Li2H6PtO6 (P-3, no. 147), two-dimensional structure, 1-layer
functional: HSEsol
ionization potential: 5.91 eV

CoTeMoO6, neutral Mo vacancy in a sheet, calculated in a cell of 36 atoms
functional: HSE06
remark: not the ground state; doubtful
ionization potential: 7.52 eV

CsTlZn2Sb2(11-20) surface (P-3m1, no. 164), 4.5 Å slab
functional: HISS
ionization potential: 4.16 eV

CsYbI3(001) surface (Pnma, no. 62), 16.6 Å slab
functional: HSEsol
remark: 4f levels left out
ionization potential: 6.96 eV

neptunium dioxide(110) surface (Fm-3m, no. 225), 9.4 Å slab
functional: r2SCAN
ionization potential: 3.16 eV

SrTiF6 (R-3m), (11-20) surface, 3.6 Å film
functional: LDA
ionization potential: 9.19 eV

K2NiO2 (I4/mmm), (110) surface, 11.1 Å film
functional: PBEsol
ionization potential: 3.94 eV

GdRuO4(001) surface (P21/c, no. 14), 3.6 Å slab
functional: HSE06
remark: not the ground state
ionization potential: 5.59 eV